We ran LAK + defect scattering theory on antisite Si on the Ti sublattice (Si_Ti) in TiSi₂ [Cmcm] (remark: not checked against measurements) and found that its direction-averaged residual resistivity per atomic percent in the dilute limit is 41.9 μΩ cm per at.%.